Computed values

[DFT (r2SCAN)] orthorhombic TiNiPt2Ga2 (Amm2, #38): enthalpy of formation = -0.60 eV atom⁻¹
[mBEEF] orthorhombic AgSb (Pmma, #51) (remark: doubtful: it includes the strain energy of another functional's geometry): enthalpy of formation = 0.04 eV atom⁻¹